First-principles data

Rh in Fm-3m, cleavage through a sheet of Zn on Rh sites in the (111) plane, 4.0 Zn per nm² or 1 per 4 primitive cells of the plane, neutral cell, cut between atomic planes 2.19 Å apart | DFT-r2SCAN (remark: this method missed its lab check; r2SCAN probably overstates the clean faces' magnetism) | relaxed ΔW$_{sep}$ per Zn atom (bulk-to-surface E$_{seg}$, negative if embrittling) -0.35 eV | relative change in relaxed work of separation with respect to the pure crystal -5.0 %
ruthenium (Ru) in No. 194, (0001) cleavage with Zn replacing Ru atoms at the fracture plane, Zn areal density 3.95 nm⁻², i.e. 1 per 4 in-plane primitive cells, uncharged cell, interlayer spacing 2.13 Å at the cut | PBEsol on rescaled r2SCAN geometries (remark: the same calculation in r2SCAN missed its lab check; may be of another magnetic state) | relaxed ΔW$_{sep}$ per Zn atom (bulk-to-surface E$_{seg}$, negative if embrittling) -1.35 eV | relative change in relaxed work of separation with respect to the pure crystal -14.1 %